DFT results

formula, case, functional, remark, result
ZB gallium arsenide, "defect pair of an As vacancy defect and interstitial H, m = 0 μB (q = 0) and 1 μB (q = -1), metastable geometry for q = 0 and -1", HISS, one charge is never the lowest (negative U); such values missed their lab check, "lattice relaxation energy in charge state 0, starting from the relaxed structure of charge state -1 0.45 eV; Huang–Rhys factor S for relaxation in charge state 0 from the geometry of charge state -1 34; effective phonon energy ħΩ in charge state 0, along the 0/-1 configuration coordinate 13 meV; effective phonon energy ħΩ in charge state -1, along the 0/-1 configuration coordinate 14 meV; emission FWHM at 0 K for hole capture in charge state -1 0.16 eV"
bixbyite yttrium oxide, "Sb on the Y site, 6-fold O-coordinated Y site, mean distance 2.28 Å, total magnetic moment 0 μB for q = 0 and 1 μB for q = -1, metastable configuration for q = 0", DFT-HSE06, one charge is never the lowest (negative U); such values missed their lab check, "lattice relaxation energy in charge state 0, starting from the relaxed structure of charge state -1 1.87 eV"